Within PBE+U, VCaGe2O7 [No. 40] is found to have a volume of 14 A^3/atom.

Within PET-MAD-S 1.6 (machine-learned potential), ordered In0.5Al0.5P [No. 156] (P3m1-ordered, unlike-pair fraction 17%) is found to have a volume of 23 A^3/atom.